| Compound | Symmetry | System | Theory | Result |
|---|---|---|---|---|
| B3SbP4 | P-4m2 | on the lattice of B3AlP4 | PBEsol | average nearest-neighbour interatomic distance 2.007 Å; mean distance d_avg of the 4 nearest atoms from the Sb site 2.514 Å |
| Pb3SeTe2 | P-6m2 | - | PET-OMat-S (machine-learned potential) | incompressibility 40 GPa |
| thallium iodide | - | 2D slab, +1.5% biaxial strain in its plane | r²SCAN | valence band maximum below the vacuum level 5.61 eV |
| Pb2NbSnO6 (lead niobium tin oxide) | P4/mmm | - | LDA | formation energy from the elements -2.09 eV atom⁻¹ |
| Mn2RhNiAs2 (manganese rhodium nickel arsenide) | Pm | - | PBE | formation energy from the elements -0.29 eV atom⁻¹ |
| GeBi2Sb2Te7 | P3m1 | +0.75% shear strain between [1-100] and [0001] | rev-vdW-DF2 | computed E_gap 0.25 eV |
| In3Au5O4 (indium gold oxide) | C2/m | at 5 GPa | PBE | cell parameter a 8.361 Å; unit-cell edge length b 6.143 Å; unit cell dimension c 8.731 Å; crystal density 10.40 g/cm3; average nearest-neighbour interatomic distance 2.115 Å; mean distance d_avg of the 2 nearest atoms from the Au site 2.042 Å |
| NbPtSe4 (niobium platinum selenide) | P2/m | at 2 GPa | PBE+D3(BJ) | computed E_gap 0.00 eV |